Computed values

formula & system & method & remark & result \\
\hline
bare TiN(100) & reaction C4H3S* + H2 → thiophene + H* at a full inhibitor layer of thiophene (bound by thiophene → C4H3S* + ½ H2; 3.9 per nm²), 1.78 nm² cell & rev-vdW-DF2//r2SCAN+rVV10 & r2SCAN+rVV10 missed its lab check on layers' densities and losses; other bonds change too & ΔE$_{rxn}$ (separated reactants → separated products) 0.70 eV; by-product desorption energy 0.86 eV \\
clean Cu(111) surface & reaction C5H9O2* → C5H9O* + O* at a full inhibitor layer of pivalic acid (bound by tBuCOOH → C5H9O2* + ½ H2; 3.4 per nm²), slab cell with a surface area of 1.48 nm² & r2SCAN+rVV10 & this method missed its lab check on layers' densities and losses; other bonds change too; the products may lie far above their lowest places & ΔE$_{rxn}$ to the adsorbed products 1.45 eV \\
Cu2O(100) with 5.6 bridging OH per nm² (a model of copper's native oxide), carrying the product of Ru(C6H6)(chd) → C12H13Ru* + H* (by C-H scission, and then H2O leaves to the gas, taking the surface's OH with it) & reaction Ru(chd)(C6H5)* + H2 → Ru(C6H5)(H2)* + chd (with the co-reactant's H-H bond parted), slab cell with a surface area of 1.43 nm² & optB88-vdW//r2SCAN+rVV10 & not checked against measurements; the precursor's own reaction is doubtful & ΔE$_{r}$ for forming the adsorbed products from the non-interacting reactants 0.44 eV; ΔE$_{rxn}$ (separated reactants → separated products) 1.25 eV; by-product desorption energy 0.82 eV \\
SiO$_{2}$(101) (α-cristobalite, 4.9 single SiOH/nm²) & reaction Mo(PhEt)2 → Mo(PhEt)* + PhEt (Mo(PhEt)2 = bis(ethylbenzene)molybdenum), slab cell with a surface area of 1.63 nm² & HSE06-D3(BJ)//r2SCAN+rVV10 & not checked against measurements & ΔE$_{rxn}$ (separated reactants → separated products) 2.27 eV \\